HSE06 gives Sn substituting for Ga (site 2 of 3) in InGa5Sb6 (P2) (1 in 10) (remark: doubtful: it includes the strain energy of another functional's geometry) a substitution energy of 1.2 eV.
rev-vdW-DF2 gives a Zn-on-Al substitution (Zn_Al) in Ir3RhAl4 (I4/mmm, No. 139) (substituted fraction x = 1/16) (remark: doubtful: it includes the strain energy of another functional's geometry) a substitution energy of 0.9 eV.
r2SCAN gives an As-on-Ge substitution (As_Ge) (next to 1 Ge, 1 Si and 2 Sn) in Sn3Ge3Si4 (Cm, No. 8) (substituted fraction x = 1/9) a substitution energy of 0.5 eV.
HSE06 predicts that an Al-on-Pt substitution (Al_Pt) in YPtCuGa2 (P4/nmm, No. 129) (substituted fraction x = 1/6) (remark: doubtful: it includes the strain energy of another functional's geometry) has a substitution energy of 1.6 eV.
r2SCAN predicts that a Mn-on-Nb substitution (Mn_Nb) in Nb3In (Pm-3n, No. 223) (substituted fraction x = 1/24) has a substitution energy of 0.0 eV.
r2SCAN gives a P-on-Se substitution (P_Se) (next to 4 Zn) in HgZn3Se2Te2 (P3m1, No. 156) (substituted fraction x = 1/8) a substitution energy of 1.3 eV.
revTPSS predicts that a Hf-on-W substitution (Hf_W) in WGe2 (I4/mmm, No. 139) (substituted fraction x = 1/9) (remark: doubtful: it includes the strain energy of another functional's geometry) has a substitution energy of -1.1 eV.
BEEF-vdW predicts that Zn substituting for Ga in CrCo2Ga (Fm-3m) (1 in 8) has a substitution energy of 0.9 eV.
PET-MAD-S 1.6 (machine-learned potential) gives Se substituting for S (site 4 of 8) in Ta2NbWS8 (P3m1) (1 in 32) (remark: doubtful: it includes the strain energy of another functional's geometry) a substitution energy of 0.6 eV.
r²SCAN+SOC gives an Au-on-Zn substitution (Au_Zn) in Ca2Zn3Al (P63/mmc, No. 194) (substituted fraction x = 1/18) (remark: doubtful: it includes the strain energy of another functional's geometry) a substitution energy of -1.1 eV.
HSE06 gives a Te-on-P substitution (Te_P) (site 1 of 5) in BeP2 (C2/c, No. 15) (substituted fraction x = 1/16) a substitution energy of 2.0 eV.
SOGGA11 gives a Hg-on-Cu substitution (Hg_Cu) in Rb2Cu2TiS4 (P42/mcm, No. 132) (substituted fraction x = 1/8) (remark: doubtful: it includes the strain energy of another functional's geometry) a substitution energy of 1.4 eV.
PBEsol predicts that a Pd-on-Ni substitution (Pd_Ni) in FePtNi2 (P4/mmm, No. 123) (substituted fraction x = 1/16) has a substitution energy of 0.2 eV.
LDA predicts that an In-on-Mg substitution (In_Mg) (12-fold site) in Mg2Rh (P-62m, No. 189) (substituted fraction x = 1/18) (remark: doubtful: it includes the strain energy of another functional's geometry) has a substitution energy of -0.1 eV.
PBEsol gives La substituting for Hf in cubic Hf3N4 (I-43d) (1 in 12) a substitution energy of 3.5 eV.
PBEsol predicts that a Sb-on-S substitution (Sb_S) in IrSF (R3m, No. 160) (substituted fraction x = 1/16) (remark: doubtful: it includes the strain energy of another functional's geometry) has a substitution energy of 1.9 eV.
MS-B86bl gives a Mo-on-Nb substitution (Mo_Nb) (site 1 of 2) in Nb3Ni5Sb5 (P1, No. 1) (substituted fraction x = 1/6) (remark: doubtful: it includes the strain energy of another functional's geometry) a substitution energy of 1.5 eV.
r2SCAN gives S substituting for O (next to 4 Ca and 2 Sr) in SrCa4O5 (C2/m) (1 in 15) a substitution energy of 3.0 eV.
PBEsol predicts that a vanadium-on-Cr substitution in CrPd3Au2 (P2/m, No. 10) (substituted fraction x = 1/4) has a substitution energy of -0.8 eV.
r2SCAN predicts that a Sn-on-Al substitution (Sn_Al) (site 3 of 3) in In3Al3P5Sb (Pm, No. 6) (substituted fraction x = 1/6) has a substitution energy of 2.1 eV.
r2SCAN predicts that an O-on-N substitution (O_N) (site 1 of 3) in Nb3WCN3 (P3m1, No. 156) (substituted fraction x = 1/12) has a substitution energy of -1.6 eV.
r2SCAN predicts that Se substituting for I (site 1 of 2) in RbKSr2I6 (R3) (1 in 18) has a substitution energy of 2.2 eV.
MACE-MPA-0 (machine-learned potential) gives a Si-on-Ga substitution (Si_Ga) (site 4 of 4) in Sc2TiGa9 (P4/mmm, No. 123) (substituted fraction x = 1/18) a substitution energy of 0.4 eV.
PBEsol gives a Ni-on-Pt substitution (Ni_Pt) (site 2 of 4) in Zr2Pt9Sn (P4/mmm, No. 123) (substituted fraction x = 1/18) a substitution energy of 0.7 eV.
HSE06 gives a Br-on-S substitution (Br_S) in MgZn3STe3 (Amm2, No. 38) (substituted fraction x = 1/4) (remark: doubtful: it includes the strain energy of another functional's geometry) a substitution energy of 1.0 eV.
MACE-MPA-0 (machine-learned potential) gives a Ni-on-Ti substitution (Ni_Ti) in ZrTiTe4 (P2/m, No. 10) (substituted fraction x = 1/4) (remark: doubtful: it includes the strain energy of another functional's geometry) a substitution energy of 2.5 eV.
revTPSS gives a Sb-on-Bi substitution (Sb_Bi) in Ba2BiTaO6 (R-3, No. 148) (substituted fraction x = 1/4) (remark: doubtful: it includes the strain energy of another functional's geometry) a substitution energy of 0.1 eV.
vdW-DF2 gives N substituting for S (site 3 of 5) in NbW3S5Te3 (P3m1) (1 in 15) a substitution energy of 1.7 eV.
r²SCAN+SOC gives a Ge-on-C substitution (Ge_C) (site 1 of 2) in Si6C (R3m, No. 160) (substituted fraction x = 1/8) (remark: doubtful: it includes the strain energy of another functional's geometry) a substitution energy of -1.9 eV.
r2SCAN gives a Ga-on-In substitution (Ga_In) in WZ InAs (substituted fraction x = 1/18) a substitution energy of 0.0 eV.
r²SCAN+D3(BJ)-ATM gives a Te-on-S substitution (Te_S) in CuCNS (P63mc, No. 186) (substituted fraction x = 1/8) a substitution energy of 1.3 eV.
r²SCAN+D3(BJ)-ATM predicts that a Be-on-Mg substitution (Be_Mg) (site 2 of 2) in Mg2Cd3Zn3S8 (Pm, No. 6) (substituted fraction x = 1/4) (remark: doubtful: it includes the strain energy of another functional's geometry) has a substitution energy of 1.3 eV.